Relaxed structures from a DFT study of these cases:
- interstitial C in RuTi (Pm-3m)
- a neutral Ru vacancy in RuTi (Pm-3m)
- C trapped at a vacancy of Ru in RuTi (Pm-3m)
- a neutral Ti vacancy in RuTi (Pm-3m)
- C trapped at a vacancy of Ti in RuTi (Pm-3m)
- C migration by the interstitial mechanism in RuTi (Pm-3m)

They can include metastable forms, forms that only their symmetry keeps from distorting, and reference structures, such as a clean host or a free molecule. Many lattices were held, and may come from another functional. Learned potentials proposed many of the starting structures, and made any amorphous part.

A supercell (1 C, 54 Ru and 54 Ti atoms), relaxed in r2SCAN:
109
Lattice="9.209 0 9.209 0 9.209 9.209 0 -9.209 9.209" pbc="T T T"
Ti 1.517 -1.588 4.623
Ti 1.573 1.535 4.566
Ru 3.07 -0.031 6.144
Ti 1.532 -4.607 7.674
Ti 1.531 -1.532 7.676
Ti 4.608 -1.532 7.676
Ti 1.536 1.535 7.651
Ti 4.603 1.535 7.651
Ti 1.531 4.602 7.676
Ru 3.07 -6.107 9.205
Ru 6.147 -3.054 9.202
Ru 3.07 -3.044 9.2
Ru 3.07 0.012 9.202
Ru 6.143 0.007 9.205
Ru 3.07 3.059 9.202
Ru 6.143 3.063 9.206
Ru 3.07 6.115 9.2
Ti 1.517 -4.551 10.727
Ti 4.623 -4.55 10.727
Ti 1.536 -1.509 10.745
Ti 4.604 -1.509 10.745
Ti 7.673 -1.532 10.741
Ti 1.53 1.535 10.739
Ti 4.609 1.535 10.739
Ti 7.696 1.535 10.746
Ti 1.536 4.579 10.745
Ti 4.604 4.579 10.745
Ti 1.517 7.621 10.726
Ti 1.573 -7.674 10.783
C 3.07 -7.674 12.279
Ru 6.145 -6.107 12.279
Ru 3.07 -5.762 12.28
Ru 6.148 -3.043 12.279
Ru 3.07 -2.943 12.279
Ru 3.07 0.034 12.279
Ru 6.145 0.012 12.279
Ru 9.204 -0.031 12.279
Ru 3.07 3.036 12.279
Ru 6.145 3.058 12.279
Ru 3.07 6.014 12.279
Ru 6.148 6.114 12.279
Ru 3.069 8.832 12.278
Ti 4.567 -7.674 13.775
Ti 1.517 -4.55 13.832
Ti 4.623 -4.55 13.832
Ti 7.676 -4.607 13.817
Ti 1.536 -1.509 13.813
Ti 4.604 -1.509 13.813
Ti 7.673 -1.532 13.817
Ti 1.53 1.535 13.82
Ti 4.609 1.535 13.82
Ti 7.696 1.535 13.812
Ti 1.536 4.579 13.813
Ti 4.603 4.579 13.813
Ti 7.673 4.602 13.817
Ti 4.622 7.621 13.832
Ru 3.07 -6.107 15.354
Ru 6.142 -6.135 15.351
Ru 9.206 -6.146 15.353
Ru 6.147 -3.054 15.357
Ru 9.202 -3.084 15.356
Ru 3.07 -3.044 15.358
Ru 3.07 0.011 15.356
Ru 6.143 0.007 15.353
Ru 9.207 -0.004 15.35
Ru 3.07 3.059 15.356
Ru 6.143 3.063 15.353
Ru 9.207 3.074 15.351
Ru 3.07 6.115 15.358
Ru 6.147 6.125 15.356
Ru 9.202 6.155 15.356
Ru 6.142 9.205 15.351
Ti 7.674 -7.674 16.884
Ti 4.608 -4.607 16.885
Ti 7.674 -4.609 16.884
Ti 1.531 -1.532 16.883
Ti 4.608 -1.532 16.883
Ti 7.674 -1.53 16.884
Ti 1.536 1.535 16.907
Ti 4.603 1.535 16.907
Ti 7.674 1.535 16.884
Ti 4.608 4.602 16.883
Ti 7.674 4.6 16.884
Ti 7.674 7.679 16.884
Ru 9.207 -6.135 18.417
Ru 6.147 -3.084 18.411
Ru 9.202 -3.054 18.411
Ru 3.07 -0.032 18.414
Ru 6.142 -0.004 18.417
Ru 9.205 0.007 18.414
Ru 6.142 3.074 18.417
Ru 9.206 3.063 18.415
Ru 9.202 6.124 18.411
Ru 9.207 9.205 18.417
Ti 4.622 -1.588 19.936
Ti 7.673 -4.607 19.951
Ti 7.676 -1.532 19.95
Ti 4.566 1.535 19.992
Ti 7.652 1.535 19.955
Ti 7.676 4.602 19.951
Ru 9.204 -6.107 21.488
Ru 9.201 -3.043 21.488
Ru 6.145 -0.031 21.488
Ru 9.204 0.012 21.488
Ru 9.204 3.058 21.488
Ru 9.201 6.114 21.488
Ti 7.676 -1.532 23.026
Ti 7.653 1.535 23.022
Ru 9.206 0.007 24.562

A supercell (1 C, 53 Ru and 54 Ti atoms), relaxed in r2SCAN:
108
Lattice="9.209 0 9.209 0 9.209 9.209 0 -9.209 9.209" pbc="T T T"
Ru 0.034 0 3.111
Ti 1.538 -1.538 4.604
Ti 1.538 1.538 4.604
Ru 0 -3.071 6.14
Ru 3.062 0 6.134
Ru 6.134 0 6.134
Ru -0.001 3.07 6.138
Ti 1.539 -4.606 7.672
Ti 1.529 -1.533 7.676
Ti 4.605 -1.546 7.664
Ti 1.529 1.532 7.676
Ti 4.605 1.545 7.664
Ti 1.539 4.605 7.671
Ru 0.033 -6.099 9.209
Ru 3.062 -3.075 9.209
Ru 2.99 0 9.209
Ru 5.866 0 9.209
C 7.913 0 9.209
Ru 3.062 3.074 9.209
Ru 6.135 3.076 9.209
Ru 0.033 6.099 9.209
Ti 1.519 -7.704 10.716
Ti 1.539 -4.606 10.747
Ti 4.61 -4.606 10.744
Ti 1.529 -1.533 10.742
Ti 7.76 -1.45 10.659
Ti 7.76 1.45 10.659
Ti 1.529 1.532 10.742
Ti 1.539 4.605 10.747
Ti 4.61 4.605 10.745
Ti 1.519 7.703 10.716
Ti 4.605 -1.546 10.755
Ti 4.605 1.545 10.755
Ru 0.013 -6.136 12.282
Ru 3.071 -6.147 12.272
Ru -0.001 -3.07 12.278
Ru 3.066 -3.076 12.285
Ru 6.146 -3.073 12.281
Ru 3.062 0 12.284
Ru 6.135 0 12.284
Ru -0.001 3.07 12.278
Ru 3.065 3.075 12.285
Ru 6.146 3.072 12.281
Ru 0.013 6.136 12.282
Ru 3.071 6.146 12.272
Ti 4.61 -7.674 13.813
Ti 1.535 -4.605 13.813
Ti 4.613 -4.605 13.814
Ti 7.682 -4.605 13.814
Ti 1.538 -1.538 13.814
Ti 4.61 -1.536 13.814
Ti 7.675 -1.537 13.791
Ti 1.538 1.538 13.814
Ti 4.61 1.535 13.815
Ti 7.675 1.537 13.791
Ti 1.535 4.604 13.814
Ti 4.613 4.604 13.814
Ti 7.682 4.604 13.813
Ti 4.61 7.673 13.813
Ru 3.065 -6.134 15.343
Ru 6.146 -6.137 15.346
Ru 0.013 -3.073 15.346
Ru 6.142 -3.07 15.349
Ru 0.034 0 15.308
Ru 3.078 0 15.35
Ru 6.143 0 15.348
Ru 0.013 3.073 15.346
Ru 6.142 3.069 15.349
Ru 3.066 6.133 15.343
Ru 6.146 6.136 15.346
Ru 3.071 -3.063 15.355
Ru 9.205 0 15.36
Ru 3.071 3.062 15.355
Ti 4.61 -4.604 16.883
Ti 7.674 -4.627 16.881
Ti 1.519 -1.506 16.912
Ti 4.607 -1.536 16.883
Ti 7.674 -1.538 16.879
Ti 1.519 1.505 16.912
Ti 4.607 1.535 16.883
Ti 7.674 1.538 16.879
Ti 4.61 4.603 16.883
Ti 7.674 4.626 16.881
Ti 7.76 -7.759 16.968
Ti 7.76 7.759 16.969
Ru 3.077 -3.068 18.418
Ru 6.144 -3.069 18.418
Ru 9.205 -3.057 18.418
Ru 3.084 0 18.418
Ru 6.145 0 18.418
Ru 9.186 0 18.418
Ru 3.077 3.068 18.418
Ru 6.144 3.068 18.418
Ru 9.205 3.057 18.418
Ru 6.135 6.133 18.418
Ti 7.674 -4.627 19.955
Ti 4.607 -1.536 19.953
Ti 7.674 -1.538 19.957
Ti 4.607 1.535 19.953
Ti 7.674 1.538 19.957
Ti 7.674 4.626 19.955
Ru 6.142 -3.07 21.488
Ru 3.078 0 21.487
Ru 6.143 0 21.488
Ru 9.205 0 21.476
Ru 6.142 3.069 21.487
Ti 7.675 -1.537 23.046
Ti 7.675 1.536 23.046

A supercell (1 C, 54 Ru and 53 Ti atoms), relaxed in r2SCAN:
108
Lattice="9.209 0 9.209 0 9.209 9.209 0 -9.209 9.209" pbc="T T T"
Ru 0.002 -3.044 3.075
Ru 0.066 0.065 3.095
Ru 3.005 0.065 3.094
Ru 0.066 3.005 3.094
C 1.536 1.536 3.51
Ti 1.535 -1.468 4.655
Ru 0.003 -3.069 6.136
Ru 3.067 -3.069 6.136
Ru 3.085 -0.015 6.168
Ti 1.536 1.535 7.596
Ti 1.535 -4.601 7.66
Ti 1.535 -1.528 7.683
Ti 4.594 -1.524 7.668
Ti 4.598 1.535 7.683
Ti 1.536 4.598 7.683
Ru 0.001 -3.072 9.211
Ru 3.069 -3.071 9.211
Ru 6.14 -3.069 9.211
Ru 0.003 0.002 9.218
Ru 3.068 0.002 9.218
Ru 6.142 0.001 9.211
Ru 0.003 3.068 9.218
Ru 3.068 3.068 9.218
Ru 6.142 3.069 9.211
Ru 0.002 6.141 9.211
Ru 3.069 6.141 9.211
Ti 1.535 -7.674 10.547
Ti 1.536 -4.609 10.737
Ti 4.602 -4.607 10.743
Ti 1.535 -1.542 10.746
Ti 4.607 -1.537 10.743
Ti 7.678 -1.532 10.743
Ti 1.536 1.535 10.727
Ti 4.612 1.535 10.746
Ti 7.68 1.535 10.737
Ti 1.536 4.612 10.746
Ti 4.607 4.607 10.743
Ti 1.535 7.679 10.737
Ru 3.005 -6.204 12.303
Ru 6.114 -6.141 12.284
Ru 0.002 -3.095 12.284
Ru 3.069 -3.095 12.284
Ru 6.14 -3.069 12.28
Ru 3.075 -0.005 12.276
Ru 6.166 0.002 12.284
Ru 3.076 3.075 12.276
Ru 6.166 3.068 12.284
Ru 6.139 6.14 12.28
Ru 3.069 6.165 12.284
Ti 4.594 -4.615 13.82
Ti 7.671 -4.6 13.81
Ti 1.535 -1.553 13.807
Ti 4.609 -1.538 13.81
Ti 7.686 -1.523 13.82
Ti 1.535 1.535 13.802
Ti 4.623 1.535 13.807
Ti 1.535 4.623 13.807
Ti 4.609 4.609 13.81
Ti 7.686 4.594 13.82
Ti 4.594 7.685 13.82
Ti 4.538 -7.674 13.864
Ti 1.535 -4.671 13.864
Ti 7.741 1.535 13.864
Ru 6.14 -9.206 15.345
Ru 6.14 -6.142 15.345
Ru 0.003 -3.07 15.345
Ru 3.068 -3.07 15.345
Ru 6.14 -3.069 15.346
Ru 3.075 -0.004 15.332
Ru 6.14 0.003 15.345
Ru 3.075 3.074 15.332
Ru 6.14 3.067 15.345
Ru 6.14 6.139 15.346
Ru 3.085 -6.124 15.377
Ru 9.195 -0.014 15.377
Ru 9.195 3.085 15.377
Ti 1.535 1.535 16.839
Ti 7.671 -7.674 16.869
Ti 4.594 -4.615 16.877
Ti 7.669 -4.598 16.878
Ti 1.535 -1.538 16.869
Ti 4.611 -1.541 16.878
Ti 7.686 -1.524 16.877
Ti 4.609 1.535 16.869
Ti 7.681 1.535 16.892
Ti 4.611 4.611 16.878
Ti 7.686 4.594 16.877
Ti 7.669 7.668 16.878
Ru 9.199 -6.129 18.389
Ru 6.14 -3.069 18.421
Ru 3.08 -0.01 18.389
Ru 6.138 0.001 18.42
Ru 3.08 3.08 18.389
Ru 6.138 3.069 18.42
Ti 4.6 1.535 19.946
Ti 7.678 -4.607 19.952
Ti 4.602 -1.532 19.952
Ti 7.673 -1.537 19.952
Ti 7.668 1.535 19.955
Ti 7.673 4.607 19.952
Ru 6.114 0.002 21.493
Ru 9.204 -0.005 21.485
Ru 9.204 3.075 21.485
Ti 7.671 -1.538 23.019
Ti 7.657 1.535 23.016
Ru 9.205 -0.004 24.541
Ru 9.205 3.074 24.541
Ru 9.199 -0.01 27.598
